{"compound": "gas-phase dissociative ionization e⁻ + HfCl(OMe) → HfCl⁺ + OCH3 + 2 e⁻", "method": "r2SCAN-D4//ωB97X-D3(BJ)", "remark": "not checked against measurements; the spin-orbit correction may lower a closed shell slightly too much", "thermochemical onset at 0 K [eV]": 12.11}
{"compound": "gas-phase ion-pair formation e⁻ + Ru(Me-amd) → Ru⁺ + Me-amd⁻ + e⁻", "system": "Me-amd: N,N'-dimethylacetamidinato", "method": "B2GP-PLYP-D3(BJ)//ωB97X-D3(BJ)", "remark": "not checked against measurements; a ground state's spin is unsure; an atom's spin-orbit lowering may be too small", "thermochemical onset at 0 K [eV]": 8.34}
{"compound": "electron-induced heterolytic cleavage RuO4 → RuO3⁺ + O⁻ in the gas phase", "method": "CCSD(T)//ωB97X-D3(BJ)", "remark": "not checked against measurements; some of this molecule's thresholds have a large triples correction; spin-contaminated", "thermochemical onset at 0 K [eV]": 13.46}
{"compound": "gas-phase dissociative ionization e⁻ + Ti(NH2)(NMe2) → Ti(NMe2)⁺ + NH2 + 2 e⁻", "method": "CCSD(T)//ωB97X-D3(BJ)", "remark": "not checked against measurements; a structure keeps a stray imaginary mode", "thermochemical onset at 0 K [eV]": 10.16}
{"compound": "the gas-phase dissociative ionization e⁻ + InH2(tBu) → InH(tBu)⁺ + H + 2 e⁻", "method": "B2GP-PLYP-D3(BJ)//ωB97X-D3(BJ)", "remark": "not checked against measurements", "thermochemical onset at 0 K [eV]": 8.80}
{"compound": "the gas-phase dissociative electron attachment e⁻ + BH2(SiMe3) → BH2⁻ + SiMe3", "method": "PBE0-D3(BJ)//ωB97X-D3(BJ)", "remark": "not checked against measurements; a ground state's spin is unsure", "thermochemical onset at 0 K [eV]": 3.18}
{"compound": "the gas-phase ion-pair formation e⁻ + SnH3(NMe2) → SnH2(NMe2)⁺ + H⁻ + e⁻", "method": "B2GP-PLYP-D3(BJ)//ωB97X-D3(BJ)", "remark": "not checked against measurements", "thermochemical onset at 0 K [eV]": 8.94}
{"compound": "electron-induced heterolytic cleavage BHFCl → BHF⁺ + Cl⁻ in the gas phase", "method": "B2GP-PLYP-D3(BJ)//ωB97X-D3(BJ)", "remark": "not checked against measurements", "thermochemical onset at 0 K [eV]": 9.65}
{"compound": "gas-phase ion-pair formation e⁻ + GaMe(PH3) → Ga(PH3)⁺ + CH3⁻ + e⁻", "method": "ωB97M-V//ωB97X-D3(BJ)", "remark": "not checked against measurements", "thermochemical onset at 0 K [eV]": 7.87}
{"compound": "gas-phase dissociative ionization e⁻ + MeN=CH2 → CH3NCH + H⁺ + 2 e⁻", "system": "parent molecule: N-methylmethanimine", "method": "PBE0-D3(BJ)//ωB97X-D3(BJ)", "thermochemical onset at 0 K [eV]": 17.61}
{"compound": "the gas-phase dissociative electron attachment e⁻ + FeCpCl(CO)2 → FeCl(CO)2⁻ + Cp", "method": "r2SCAN-D4//ωB97X-D3(BJ)", "remark": "not checked against measurements; the double hybrid and the other functionals disagree", "thermochemical onset at 0 K [eV]": 0.54}
{"compound": "the gas-phase dissociative ionization e⁻ + Ta(SiH3)Cl4 → Ta(SiH3)Cl3⁺ + Cl + 2 e⁻", "method": "ωB97M-V//ωB97X-D3(BJ)", "remark": "not checked against measurements", "thermochemical onset at 0 K [eV]": 10.99}